Calculated properties

- C on O's site near the interface of amorphous Al2O3 on β-Ga2O3(-201), 0.8 Å into the β-Ga2O3 from interface 1: r2SCAN meta-GGA (remark: one site in one model; a metastable level in HSE06; the same calculation in HSE06 missed its lab check) (+1/0) charge transition level above the VBM of β-Ga2O3 1.05 eV